DFT results

| Crystal | Space group | System | Theory | Remark | Result |
|---|---|---|---|---|---|
| Cu₂CdSiO₄ | P3̄m1, no. 164 | on the lattice of Cu2CdGeO4 | PBE+D3(BJ) | - | average distance from each atom to its closest neighbor 2.045 Å; average of the 6 shortest interatomic distances from the Si site 1.955 Å |
| Al₃AsSb₂ | P4̄m2, no. 115 | +2.25% uniaxial strain along [001], other dimensions held | GGA-PBE | - | average distance from each atom to its closest neighbor 2.626 Å; minimum first-shell distance around As 2.561 Å; first-shell As bond distance (max.) 2.562 Å |
| Na₂TaNbO₆ | Amm2, no. 38 | +2.4% uniaxial strain along [010], other dimensions held | GGA-PBE | - | average distance from each atom to its closest neighbor 2.033 Å; minimum first-shell distance around Ta 1.929 Å; first-shell Ta bond distance (max.) 2.128 Å |
| WMoSe4 | - | sheet, -1.2% biaxial strain in its plane | GGA-PBEsol | - | average distance from each atom to its closest neighbor 2.511 Å; thickness excluding van der Waals radii 3.368 Å; minimum first-shell distance around Mo 2.510 Å; first-shell Mo bond distance (max.) 2.513 Å |
| tungsten(IV) selenide | - | 2D sheet | GGA-PBE | - | average distance from each atom to its closest neighbor 2.560 Å; thickness excluding van der Waals radii 3.785 Å; lattice constant a 3.303 Å; b lattice parameter 5.952 Å; average of the 3 shortest interatomic distances from the Se site 2.586 Å |
| AlH₂F | P4/mmm, no. 123 | on the lattice of GaH2F | r²SCAN | - | average distance from each atom to its closest neighbor 1.758 Å; average of the 4 shortest interatomic distances from the Al site 1.692 Å |
| Sn₅STe₄ | I4/mmm, no. 139 | on the lattice of Pb5STe4 | GGA-PBE | - | average distance from each atom to its closest neighbor 3.082 Å; average of the 6 shortest interatomic distances from the Sn site 3.239 Å |
| Sr₂FeVO₆ | P4/mmm, no. 123 | on the lattice of Ca2FeVO6 | GGA-PBEsol | - | average distance from each atom to its closest neighbor 2.004 Å; average of the 12 shortest interatomic distances from the Sr site 2.642 Å |
| Pb2HfZrO6 | P4/mmm | on the lattice of Pb2HfTiO6 | GGA-PBE | - | average distance from each atom to its closest neighbor 2.195 Å; average of the 6 shortest interatomic distances from the Zr site 2.037 Å |
| NbV | Pm3̄m, no. 221 | on the lattice of NbW | GGA-PBE | - | average distance from each atom to its closest neighbor 2.807 Å; average of the 8 shortest interatomic distances from the V site 2.807 Å |
| Ti2CO | R-3m | +2% biaxial strain in the (11-20) plane, other dimensions held | GGA-PBEsol | - | average distance from each atom to its closest neighbor 2.130 Å; minimum first-shell distance around C 2.097 Å; first-shell C bond distance (max.) 2.108 Å |
| In₂Ga₃AlP₆ | Cm, no. 8 | +3% uniaxial strain along [010], other dimensions held | GGA-PBEsol | - | average distance from each atom to its closest neighbor 2.404 Å; minimum first-shell distance around In 2.533 Å; first-shell In bond distance (max.) 2.561 Å |
| InAlO₃ | P6₃/mmc, no. 194 | +2% biaxial strain in the (0001) plane, other dimensions held | GGA-PBEsol | - | average distance from each atom to its closest neighbor 1.960 Å; minimum first-shell distance around O 1.895 Å; first-shell O bond distance (max.) 1.917 Å |
| KNaO₈I₂ | R3̄m, no. 166 | - | GGA-PBEsol | doubtful | average distance from each atom to its closest neighbor 1.926 Å; unit-cell parameter c 19.89 Å |
| WMoC₂ | R3̄m, no. 166 | on the lattice of TaMoC2 | GGA-PBEsol | - | average distance from each atom to its closest neighbor 2.190 Å; average of the 6 shortest interatomic distances from the W site 2.185 Å |
| BST 50/50 | P4/mmm, no. 123 | -3% biaxial strain in the (110) plane, other dimensions held | GGA-PBE | - | average distance from each atom to its closest neighbor 2.097 Å; minimum first-shell distance around O 1.898 Å; first-shell O bond distance (max.) 1.968 Å |
| Co3Sn2 | R-3m | +4.5% biaxial strain in the (0001) plane, other dimensions held | GGA-PBEsol | - | average distance from each atom to its closest neighbor 2.574 Å; minimum first-shell distance around Co 2.537 Å; first-shell Co bond distance (max.) 2.890 Å |
| zinc(II) selenide | P6₃mc, no. 186 | on the lattice of ZnS | GGA-PBE | - | average distance from each atom to its closest neighbor 2.358 Å; average of the 4 shortest interatomic distances from the Se site 2.359 Å |
| VNbO₄ | Pc, no. 7 | +1.6% biaxial strain in the (001) plane, other dimensions held | GGA-PBEsol | - | average distance from each atom to its closest neighbor 1.934 Å; minimum first-shell distance around Nb 1.912 Å; first-shell Nb bond distance (max.) 2.112 Å |
| NbMoN₂ | P3m1, no. 156 | +2.25% shear strain between [1-100] and [0001] | r²SCAN | - | average distance from each atom to its closest neighbor 2.165 Å; minimum first-shell distance around Nb 2.180 Å; first-shell Nb bond distance (max.) 2.293 Å |
| SnGe | Pm | +1.12% shear strain between [010] and [001] | GGA-PBEsol | - | average distance from each atom to its closest neighbor 2.605 Å; minimum first-shell distance around Ge 2.479 Å; first-shell Ge bond distance (max.) 2.668 Å |
| AlB2-type vanadium diboride | P6/mmm, no. 191 | -3% biaxial strain in the (0001) plane, other dimensions held | GGA-PBE | - | average distance from each atom to its closest neighbor 1.872 Å; minimum first-shell distance around B 1.678 Å; first-shell B bond distance (max.) 1.678 Å |
| molybdenum monocarbide | P6₃/mmc, no. 194 | on the lattice of MoN | GGA-PBE | - | average distance from each atom to its closest neighbor 2.176 Å; average of the 6 shortest interatomic distances from the C site 2.176 Å |
| NaInI2O6 | Pc | on the lattice of NaLiI2O6 | GGA-PBEsol | - | average distance from each atom to its closest neighbor 1.977 Å; average of the 4 shortest interatomic distances from the In site 2.119 Å |
| lautite (CuAsS) | - | +1% biaxial strain in the (010) plane, other dimensions held | r²SCAN | - | average distance from each atom to its closest neighbor 2.282 Å; minimum first-shell distance around S 2.278 Å; first-shell S bond distance (max.) 2.306 Å |
| MnPtSe₂ | P3̄m1, no. 164 | on the lattice of MnPtTe2 | GGA-PBE | - | average distance from each atom to its closest neighbor 2.779 Å; average of the 6 shortest interatomic distances from the Se site 2.851 Å |
| aluminium selenide | R3̄c, no. 167 | on the lattice of Al2S3 | GGA-PBEsol | - | average distance from each atom to its closest neighbor 2.371 Å; average of the 4 shortest interatomic distances from the Se site 2.413 Å |
| BaSrZr₂O₆ | P4/mmm, no. 123 | +3.6% shear strain between [100] and [001] | r²SCAN | - | average distance from each atom to its closest neighbor 2.255 Å; minimum first-shell distance around O 2.089 Å; first-shell O bond distance (max.) 2.090 Å |
| SbB2As3 | P-6m2 | -2% biaxial strain in the (0001) plane | PBE+D3(BJ) | doubtful: the k-mesh, or the interpolation on it, may be too coarse | average distance from each atom to its closest neighbor 2.197 Å; minimum first-shell distance around Sb 2.695 Å; first-shell Sb bond distance (max.) 2.695 Å |
| Co₃Pd | P6̄m2, no. 187 | on the lattice of Co3Cu | GGA-PBE | - | average distance from each atom to its closest neighbor 2.431 Å; average of the 12 shortest interatomic distances from the Pd site 2.559 Å |
| W₂MoReTe₈ | Pm, no. 6 | +1.6% uniaxial strain along [100], other dimensions held | PBE+D3(BJ) | - | average distance from each atom to its closest neighbor 2.722 Å; minimum first-shell distance around W 2.709 Å; first-shell W bond distance (max.) 2.872 Å |
| Pt₃Pd₅Si₈ | Pm, no. 6 | +1.2% shear strain between [001] and [010] | r²SCAN | - | average distance from each atom to its closest neighbor 2.429 Å; minimum first-shell distance around Si 2.415 Å; first-shell Si bond distance (max.) 2.848 Å |